Simulation summary

According to PBE0-1/3, NaCu3O2 (P-3m1, no. 164) has a theoretical minimum direct band gap of 3.883 eV.
According to PBEsol on HSE06 bands with spin–orbit coupling, Sc3InN4 (I4/mmm, no. 139) (+2% [001] uniaxial strain) has an electron mobility averaged over all directions at 300 K of 348.4 cm² V⁻¹ s⁻¹, an electron mobility along the stress direction at 300 K of 62.78 cm² V⁻¹ s⁻¹, a μn (⊥ stress, avg., 300 K) of 491.1 cm² V⁻¹ s⁻¹, a p-type carrier mobility at 300 K (orientational average) of 138.4 cm² V⁻¹ s⁻¹, a μp (∥ stress, 300 K) of 0.636 cm² V⁻¹ s⁻¹ and a mean transverse hole mobility μh (⊥ loading axis, T = 300 K) of 207.3 cm² V⁻¹ s⁻¹.
According to DFT (PBEsol), VAu (P4/nmm, no. 129) (with the lattice vectors of TiAu) (remark: doubtful) has a ⟨vF⟩ of 2.311 10⁵ m/s.
At the DFT-LDA level, Ga2AlSb3 (P3m1) shows a theoretical bandgap energy of 0.35 eV.
At the PET-OMat-S (machine-learned potential) level, Sc3NiCu2 (Cmmm, no. 65) shows a bulk elastic modulus of 93 GPa.
At the SCAN level, PbSiO4 (C2221, no. 20) (remark: doubtful: it includes the strain energy of another functional's geometry) shows a formation energy per atom of -1.80 eV atom⁻¹.
According to DFT-LDA, lead sesquioxide (Pb2O3) (P21/c, no. 14) ([100] axis strained by +3%, remaining dimensions unchanged) has a theoretical bandgap energy of 0.99 eV.
At the r2SCAN meta-GGA level, Sc2RuIn (P4/mmm) (at 1 GPa) shows a lowest zone-center optical phonon frequency (negative if imaginary) of 110.5 1/cm.